Calculated properties

| formula | symmetry | case | functional | remark | result |
|---|---|---|---|---|---|
| ZrMo2VS8 (zirconium molybdenum vanadium sulfide) | #25 | substitutional chlorine impurity at the sulfur site (Cl_S) (next to 2 Mo and 1 V), 1 in every 16 substituted | PBEsol+DMFT | - | largest lasting moment of a d shell in the paramagnet 0.235 μB; largest instantaneous moment of a d shell 1.811 μB |
| γ-titanium monoaluminide | - | - | PBEsol+DMFT | - | largest lasting moment of a d shell in the paramagnet 0.301 μB; largest instantaneous moment of a d shell 1.659 μB |
| Hf3RhAu2Al3 intermetallic | #189 | - | PBEsol+DMFT | - | largest lasting moment of a d shell in the paramagnet 0.000 μB; largest instantaneous moment of a d shell 1.172 μB; mass enhancement of the quasiparticles 1.007 |
| Ta3Mo intermetallic | #12 | (100) surface, 4.6 Å thick layer | PBEsol+DMFT | - | largest lasting moment of a d shell in the paramagnet 0.123 μB; largest instantaneous moment of a d shell 1.762 μB; mass enhancement of the quasiparticles 1.029 |
| NiWP2 (nickel tungsten phosphide) | #194 | (10-10) surface, 8.6 Å thick layer | PBEsol+DMFT | - | largest lasting moment of a d shell in the paramagnet 0.050 μB; largest instantaneous moment of a d shell 1.006 μB; mass enhancement of the quasiparticles 1.070 |
| FeNi4Al3 intermetallic | #65 | - | PBEsol+DMFT | not the ground state | largest lasting moment of a d shell in the paramagnet 2.338 μB; largest instantaneous moment of a d shell 2.588 μB |
| TbNi2P2 | I4/mmm | - | PBEsol+DMFT | - | largest lasting moment of a d shell in the paramagnet 0.027 μB; largest instantaneous moment of a d shell 0.965 μB; mass enhancement of the quasiparticles 1.142 |
| BaCu3O4 (barium copper oxide) | #65 | - | PBEsol+DMFT | - | largest lasting moment of a d shell in the paramagnet 0.459 μB; largest instantaneous moment of a d shell 0.909 μB |
| F6 H1 Pd1 | #12 | neutral palladium monovacancy (V_Pd), cell size N_atoms = 32 | PBEsol+DMFT | - | largest lasting moment of a d shell in the paramagnet 0.691 μB; largest instantaneous moment of a d shell 1.421 μB |
| Nb8Co intermetallic | #139 | - | PBEsol+DMFT | - | largest lasting moment of a d shell in the paramagnet 0.235 μB; largest instantaneous moment of a d shell 1.743 μB; mass enhancement of the quasiparticles 1.159 |
| Sc2Co3Ga intermetallic | #194 | - | PBEsol+DMFT | - | largest lasting moment of a d shell in the paramagnet 0.306 μB; largest instantaneous moment of a d shell 1.454 μB; mass enhancement of the quasiparticles 1.480 |
| orthorhombic copper metagermanate | - | sheet, 2 ML | PBEsol+DMFT | not the ground state | largest lasting moment of a d shell in the paramagnet 0.863 μB; largest instantaneous moment of a d shell 0.943 μB |